Computed values

Q: What does r2SCAN meta-GGA give for a (100) slab of RuRb2Cl4Br2 (I4/mmm) (3.6 Å film)?
A: The CBM depth below vacuum is 5.47 eV.

Q: What does DFT-LDA give for the (11-20) surface of HgGa4Sb4Te (R3m) (8.7 Å film)?
A: The CBM depth below vacuum is 4.23 eV.

Task: estimate the HSE06 hybrid DFT result for a (11-20) slab of Cd4MgSe2Te3 (R3m) (6.7 Å film).
Answer: CBM depth below vacuum 3.61 eV

Task: estimate the r2SCAN meta-GGA result for the (0001) surface of AmCl3 (P63/m) (4.1 Å film).
Answer: CBM depth below vacuum 6.18 eV

Task: estimate the HSE06 hybrid DFT result for a (010) slab of orthorhombic InAgSe2 (12.8 Å film).
Answer: CBM depth below vacuum 4.45 eV

Q: What does HSE06 hybrid DFT give for a (001) slab of Ca2BN2Cl (Pnma) (13.4 Å film)?
A: The CBM depth below vacuum is 2.60 eV.

Q: What does r2SCAN meta-GGA give for the (101) surface of SrGaAlSe4 (P4/nbm) (9.6 Å film)?
A: The CBM depth below vacuum is 3.55 eV.

Task: estimate the DFT-LDA result for an ultrathin sheet of ordered Hf0.5Zr0.5S3 (remark: doubtful).
Answer: CBM depth below vacuum 5.21 eV

Task: estimate the BEEF-vdW result for a (100) slab of MnInF3 (Ama2) (8.1 Å film) (remark: not the ground state).
Answer: CBM depth below vacuum 3.01 eV

Task: estimate the DFT (PBEsol) result for a (110) slab of SnPb4Se5 (C2/m) (8.1 Å film).
Answer: CBM depth below vacuum 3.81 eV

Q: What does HSE06 hybrid DFT give for an ultrathin sheet of WUO4F4?
A: The CBM depth below vacuum is 7.21 eV.

Task: estimate the HISS result for the (001) surface of ScGaO3 (C2/c) (5.3 Å film).
Answer: CBM depth below vacuum 2.51 eV